DFT results

Compound & Space group & Functional & Remark & Energy of formation [eV/atom] \\
\hline
monoclinic SnGeSi & No. 8 & PET-OMat-S (machine-learned potential) & - & 0.08 \\
orthorhombic Hf3SiO8 & No. 65 & DFT (r2SCAN) & doubtful: it includes the strain energy of another functional's geometry & -3.54 \\